First-principles data

When F-43m cadmium telluride (110) on P-4m2 HgCdTe2(112) [zincblende (110)], fit 3 is calculated with HSE (remark: not checked against measurements), the band offset VBM(CdTe) − VBM(HgCdTe2) is -0.20 eV and the band offset CBM(CdTe) − CBM(HgCdTe2) is 0.65 eV.
When MoTeSe on MoSe2 is calculated with r2SCAN+rVV10 with HSE06 band edges, the band offset CBM(MoTeSe) − CBM(MoSe2) is -0.333 eV.
We ran dielectric-dependent PBE0 on 4H-SiC with an a-Sr0.7Al0.3O1.15 overlayer (remark: a learned potential made the glass) and found that its calculated band gap of the dielectric is 5.283 eV.
When the I4/mcm pentatungsten trisilicide (101)/C2/m Nb6C5(11-1) interface is calculated with r2SCAN+rVV10, the ideal work of separation (W_sep) is 4.87 J/m², the shortest nearest-neighbor distance across the interface is 2.06 Å and the contact potential difference (CPD) is 0.78 eV.
When gallium nitride with an a-Sr0.9Ga0.1O1.05 overlayer is calculated with r2SCAN with hybrid band edges (remark: a learned potential made the glass; this method failed a lab check: barrier for electrons), the band offset CBM(Sr0.9Ga0.1O1.05) − CBM(GaN) is 1.203 eV.
When silicon with an a-Zn0.6Ti0.4O1.4 overlayer is calculated with r2SCAN with hybrid band edges (remark: a learned potential made the glass; this method failed its lab check), the band offset CBM(Zn0.6Ti0.4O1.4) − CBM(Si) is 0.514 eV and the band offset VBM(Si) − VBM(Zn0.6Ti0.4O1.4) is 3.17 eV.
When InGaP2(110) contacted by nickel arsenide is calculated with r²SCAN, the interfacial energy σ is 0.73 J/m².
We ran r2SCAN+rVV10 with HSE06 band edges on R-3 magnesium titanate (0001) contacted by Fm-3m palladium(111) (remark: this method failed a lab check: a barrier's change between two metals on one substrate) and found that its Ec − EF at the interface is 2.62 eV and its EF − Ev at the interface is 2.65 eV.
When P31c Si3N4(10-10) on P-3m1 BaMg2P2(0001) is calculated with r2SCAN+rVV10 with HSE06 band edges, the band offset VBM(Si3N4) − VBM(BaMg2P2) is -1.20 eV and the band offset CBM(Si3N4) − CBM(BaMg2P2) is 3.19 eV.
We ran r2SCAN+rVV10 on the I4/mcm pentavanadium trisilicide (101)/P4/ncc tristrontium silicate (110) interface and found that its shortest nearest-neighbor distance across the interface is 1.83 Å and its dipole-induced potential shift at the interface is 2.67 eV.
When I-42d copper gallium sulfide (103) on I-42d copper aluminum disulfide (103), fit 4 is calculated with r2SCAN+rVV10 with dielectric-dependent hybrid r2SCAN band edges (remark: not checked against measurements), the band offset VBM(CuGaS2) − VBM(CuAlS2) is 0.39 eV and the band offset CBM(CuGaS2) − CBM(CuAlS2) is -0.76 eV.
We ran r2SCAN+rVV10 on the P63mc molybdenum mononitride (11-20)/Fm-3m lithium oxide (111) interface and found that its shortest nearest-neighbor distance across the interface is 1.87 Å and its dipole-induced potential shift at the interface is 2.95 eV.
When Ag(111) on C(001) (diamond structure) is calculated with r2SCAN+rVV10 (remark: this method failed its lab check), the separation work is 1.92 J/m², the W_adh (upper limit 2 × metal surface energy) is 1.92 J/m² and the Young contact angle θY is 57 °. Experiment gives Ag on C (graphite) a work of adhesion of 0.25 J/m² (1273 K, liquid metal, contact angle).
When monolayer MoSe2 on Au(111) is calculated with r2SCAN+rVV10 with HSE06 band edges (remark: this method failed a lab check: a barrier's change between two contacts, against spectra), the Ec − EF at the interface is 0.737 eV and the EF − Ev at the interface is 1.068 eV.
When crystalline NbPt on amorphous Al2O3 is calculated with r²SCAN (remark: a learned potential made the glass; this method failed its lab check), the gate electrode EWF is 4.459 eV.
When diamond(110) contacted by TiGa3 is calculated with r²SCAN, the interfacial energy σ is 3.41 J/m².
We ran r2SCAN+rVV10 with HSE06 band edges on titanium(0001) on a lanthanum oxychloride (001) substrate and found that its Ec − EF at the interface is 1.31 eV.
When Y3Si5 on Si(001), with segregated Sr is calculated with r2SCAN with HSE06 band edges (remark: this method failed its lab check), the Ec − EF at the interface is 0.26 eV and the EF − Ev at the interface is 0.86 eV.
We ran r2SCAN+rVV10 on I-42d zinc tin antimonide (110) on P-4m2 InGaSb2(112) [zincblende (110)], fit 2 (remark: not checked against measurements) and found that its band offset VBM(ZnSnSb2) − VBM(InGaSb2) is 0.01 eV and its band offset CBM(ZnSnSb2) − CBM(InGaSb2) is 0.21 eV.
When gallium nitride with an a-P0.9Pr0.1O2.4 overlayer is calculated with dielectric-dependent PBE0 (remark: a learned potential made the glass; 4f levels left out), the calculated band gap of the dielectric is 9.456 eV.
When the P63/mmc gallium(II) sulfide (0001)/R-3m uranyl fluoride (0001) interface is calculated with r2SCAN+rVV10, the ideal work of separation (W_sep) is 0.15 J/m², the shortest nearest-neighbor distance across the interface is 3.18 Å and the dipole-induced potential shift at the interface is -0.72 eV.
When the I4/mcm copper dialuminide (101)/Pnma copper antimony disulfide (001) interface is calculated with r2SCAN+rVV10 (remark: this method failed a lab check: work of separation), the ideal work of separation (W_sep) is 1.23 J/m².
We ran r2SCAN+rVV10 on the Fm-3m germanium telluride (100)/Fm-3m barium magnesium tungstate (100) interface and found that its ideal work of separation (W_sep) is 0.96 J/m², its shortest nearest-neighbor distance across the interface is 1.93 Å and its dipole-induced potential shift at the interface is 2.78 eV.
We ran HSE06 + SOC on Si0.75Ge0.25/silicon, (001) orientation, at the in-plane lattice constant of Si0.5Ge0.5 and found that its band offset CBM(Si) − CBM(Si0.75Ge0.25) is -0.199 eV, its band offset VBM(Si0.75Ge0.25) − VBM(Si) is 0.122 eV, its calculated band gap Eg of Si0.75Ge0.25 is 0.869 eV and its calculated band gap Eg of Si is 0.793 eV. When the interface of Si with Si0.75Ge0.25 is measured, the conduction band offset is 0 eV (in size, film, strained, on unstrained Si (y = 0), error 60 meV, in situ x-ray photoemission) and the valence band offset is 180 meV (Si0.75Ge0.25's edge is the higher, film, strained, on unstrained Si (y = 0), error 60 meV, in situ x-ray photoemission).
When the I4/mcm copper dialuminide (211)/P42/m La2Pd2O5(110) interface is calculated with r2SCAN+rVV10, the shortest nearest-neighbor distance across the interface is 1.80 Å and the dipole-induced potential shift at the interface is 1.72 eV.
We ran r2SCAN+rVV10 with HSE06 band edges on R-3c aluminum fluoride (10-14) on P-4m2 AlInAs2(112) [zincblende (110)] and found that its band offset VBM(AlF3) − VBM(AlInAs2) is -7.22 eV and its band offset CBM(AlF3) − CBM(AlInAs2) is 2.13 eV.
We ran r2SCAN+rVV10 on Ag(111) on Nb2O5(100) (B-type pentoxide structure) (remark: this method failed a lab check: a work of adhesion's change between two substrates) and found that its separation work is 0.66 J/m², its W_adh (upper limit 2 × metal surface energy) is 0.66 J/m² and its Young contact angle θY is 118 °.
When P63/mmc V2AlC(0001) on P41212 TeO2(101) is calculated with r2SCAN+rVV10 with HSE06 band edges (remark: this method failed a lab check: a barrier's change between two metals on one substrate), the Ec − EF at the interface is 1.31 eV and the EF − Ev at the interface is 2.82 eV.
When gallium nitride (0001) contacted by ZrOs2 is calculated with r²SCAN, the interfacial energy σ is 0.81 J/m².
We ran r2SCAN+rVV10 with HSE06 band edges on I4/m Ti5Te4(110) on R-3m Ba2NF(10-14) (remark: this method failed a lab check: a barrier's change between two metals on one substrate) and found that its Ec − EF at the interface is 0.16 eV and its EF − Ev at the interface is 1.68 eV.
When the P-6m2 gallium selenide (0001)/C2/c yttrium orthosilicate (20-1) interface is calculated with r2SCAN+rVV10, the ideal work of separation (W_sep) is 0.39 J/m², the shortest nearest-neighbor distance across the interface is 2.88 Å and the dipole-induced potential shift at the interface is -0.23 eV.
When I-42m NiSi3P4(102) on P42/mnm GeO2(100) is calculated with r2SCAN+rVV10, the ideal work of separation (W_sep) is 0.76 J/m², the shortest nearest-neighbor distance across the interface is 1.68 Å and the dipole-induced potential shift at the interface is -0.61 eV.